{"compound": "thermal ALD of Mo on Mo(111) from MoCp(CO)2(NO), then O3, then H2", "system": "doses: 10 Pa for 2 s then 100 Pa for 10 s then 100 Pa for 10 s, with 5 s purges", "method": "a mean-field microkinetic model on r2SCAN+rVV10//rev-vdW-DF2 (worse than guessing on published processes)", "remark": "this model missed its lab check; the precursor already loosens a ligand as it lands; the model has no sink for the precursor's carbon, so any that stays limits growth; saturation is unsure, as dense layers rebuild the surface", "lower limit of the ALD temperature window (scanned from 50 to 400 °C) [°C]": 350}
{"compound": "Ir(EtCp)(COD)/H2 thermal ALD process for Ir on Ir(211)", "system": "doses: 10 Pa for 2 s then 100 Pa for 10 s, with 5 s purges, cod: 1,5-cyclooctadiene", "method": "a mean-field microkinetic model on RPBE//rev-vdW-DF2 (worse than guessing on published processes)", "remark": "this model missed its lab check; every site acts as a step edge in the model; the precursor already loosens a ligand as it lands; the model has no sink for the precursor's carbon, so any that stays limits growth", "lower limit of the ALD temperature window (scanned from 50 to 400 °C) [°C]": 350}